DFT results

compound  space group  theory  result
tetragonal In₂TeSe₂  I4₁md, #109  r²SCAN+rVV10  electron density of states mass 0.20 m_e; effective density of conduction states at 300 K 2.2e+18 per cm³; distance to the next conduction band 0.47 eV; hole mass 2.0 m_e; hole density of states mass 2.8 m_e; effective density of valence states at 300 K 1.2e+20 per cm³
monoclinic PaVO₅  C2/c, #15  r2SCAN meta-GGA  electron density of states mass 8.8 m_e; effective density of conduction states at 300 K 6.6e+20 per cm³; distance to the next conduction band 0.00 eV; hole mass 2.6 m_e; hole density of states mass 4.7 m_e; effective density of valence states at 300 K 2.6e+20 per cm³
monoclinic Li₃In₃CrCl₈  C2/m, #12  r²SCAN+U  electron density of states mass 0.38 m_e; effective density of conduction states at 300 K 5.9e+18 per cm³; distance to the next conduction band of its spin 0.84 eV; distance to the conduction bottom of the other spin 0.01 eV; hole mass 6.5 m_e; hole density of states mass 3.9 m_e
tetragonal CaAgSeF  P4/nmm, #129  r2SCAN meta-GGA  electron density of states mass 0.31 m_e; effective density of conduction states at 300 K 4.4e+18 per cm³; distance to the next conduction band 2.06 eV; hole mass 0.94 m_e; hole density of states mass 5.0 m_e; effective density of valence states at 300 K 2.8e+20 per cm³